According to PBEsol, AlB3Sb2As2 in Cmm2 has an enthalpy of mixing ΔH_mix from the P-43m end members AlB3Sb4 and AlB3As4 of 45.84 meV atom⁻¹.